We ran r²SCAN+rVV10 on a free-standing (100) film of 6 cation layers cut from body-centred tetragonal (P42/mnm) GaN (indexed on a 5.5 × 5.5 × 3.2 Å cell, 2×1 cell, with 4 H2O taken up on each face per 35 Å² cell) (remark: the same calculation in HSE06 missed its lab check; sensitive to the arrangement of H; the k-mesh can miss a band edge) and found that its bulk-referenced ionization potential (average of the two surfaces) is 4.42 eV.

We ran one-shot HSE06 on r²SCAN+rVV10 orbitals and geometries on a free-standing (100) slab of tetragonal (P42/nmc) Hf0.5Zr0.5O2 with 8 cation layers (indexed with a = 3.6 Å, b = 3.6 Å, c = 5.2 Å, Hf and Zr on alternating planes, each surface with 1 added O in peroxide form per 37 Å²) (remark: this method missed its lab check; it may have no barrier to the lower form; only metastable; the k-mesh can miss a band edge) and found that its depth of the bulk valence band maximum below the higher of the two surface vacuum levels is 7.73 eV and its bulk-based ionization potential (IP) of the surface with lower E_vac is 7.70 eV.

We ran one-shot HSE06 on r²SCAN+rVV10 orbitals and geometries on a free-standing (100) slab of tetragonal (P42/nmc) ZrO2 with 8 cation layers (indexed with a = 3.6 Å, b = 3.6 Å, c = 5.2 Å, coverage of 1 NH3 per 37 Å² on each surface) (remark: not checked against measurements; it may have no barrier to the lower form; sensitive to the arrangement of H; only metastable; the k-mesh can miss a band edge) and found that its IP (average of both sides) is 6.36 eV, its average electron affinity (EA) of the top and bottom surfaces is 1.28 eV and its computed band gap (counting any surface states) is 5.1 eV.